* aqueous [MoO3(C7H4O3)(H2O)]²⁻, distorted octahedral, singlet, ligand bound by 1 carboxyl O and 1 phenolic O; ligand, in any protonation state: salicylate: ωB97M-V/SMD//B3LYP-D4 with no outer waters partial charge on Mo from IAO population analysis 1.79 e, intrinsic atomic orbital charge on the salicylate ligand -1.44 e, mean intrinsic atomic orbital (IAO) charge per oxo group -0.81 e, intrinsic atomic orbital (IAO) charge of the aqua ligand 0.08 e, net atomic charge of the most positive H from IAO population analysis 0.419 e